DFT results

r2SCAN+SOC gives Sn3C [Imm2] a volume of 26 Å3/atom. DFT-PBEsol gives MgGaAlSe2Te2 [C2] a volume of 28 Å3/atom. rVV10 gives Ta2MoSe4Te2 [#156] (under uniaxial strain of -1.2% in the [11-20] direction) a volume of 25 Å3/atom. PET-OMat-S (machine-learned potential) gives La2Lu4CuAg [#107] a volume of 28 Å3/atom. MACE-MPA-0 (machine-learned potential) predicts that HfTiW6 [Cmmm] has a volume of 17 Å3/atom. TM gives ordered YP0.5Sb0.5 [#123] a volume of 26 Å3/atom. N12 gives CuMgPtSb [#216] a volume of 16 Å3/atom. MACE-MPA-0+D3(BJ) (machine-learned potential) gives CsRb2ReO4 [I-4] (+1.6% biaxial strain in the (001) plane) a volume of 22 Å3/atom.